DFT results

DFT (r2SCAN) predicts that ZrTi4Zn in P4/mmm has a 4d-projected electron count per Zr site in the occupied bands of 3.3, a zirconium 4d band centre (filled states only, Fermi level at zero) of -1.39 eV, a 3d-projected electron count per Ti site in the occupied bands of 2.9, a titanium 3d band centre (filled states only, Fermi level at zero) of -1.28 eV, a 3d-projected electron count per Zn site in the occupied bands of 9.9 and a zinc 3d band centre (filled states only, Fermi level at zero) of -7.31 eV. DFT (r2SCAN) predicts that D023-ZrGa₃ has an unscreened intraband plasma energy of 4.94 eV, a minimum unscreened plasma energy over polarizations of 3.63 eV, a lowest plasmon energy of 15.23 eV, a solar absorptance αs (opaque) of 40 %, a luminous transmittance of a 10 nm thick film of 11 % and a hyperbolic bandwidth of 0.00 eV. DFT (r2SCAN) predicts that NiRh₃Ir₃ in P6₃/m has a nearest-neighbour Ir–Ir distance of 2.64 Å, a NN Rh–Ir separation of 2.65 Å and a NN Ni–Ir separation of 2.66 Å. DFT (r2SCAN) gives Mg₃PdPt in Cmcm a formation enthalpy of -0.69 eV atom⁻¹. r²SCAN+rVV10 gives Sb₄O₅Cl₂ in P2₁/c a 3p-projected electron count per Cl site in the occupied bands of 5.6 and a centroid of the occupied Cl 3p PDOS (E_VBM = 0) of -2.18 eV. DFT (r2SCAN) gives V₃W₁₃ in Amm2 a Re εr at 633 nm wavelength of -1.2 and an imaginary part of the dielectric function at 633 nm of 24. hybrid DFT (HSE06) predicts that CuCoGaO₄ in Imma has a calculated minimum vertical gap between the valence and conduction bands of 1.64 eV. DFT (r2SCAN) gives Dy2MgSi2 in P4/mbm (remark: metallic, and in good metals electrons carry most of the heat) an electronic thermal conductivity from the Wiedemann–Franz law at 300 K of 20 W/mK, a Pugh's ratio B/G of 1.27, a speed of longitudinal sound waves of 5.22 km s⁻¹, a S-wave velocity VS of 3.23 km s⁻¹, a mean sound velocity vm of 3.56 km s⁻¹, a Debye characteristic temperature of 381 K and a minimum lattice thermal conductivity of 0.84 W/mK.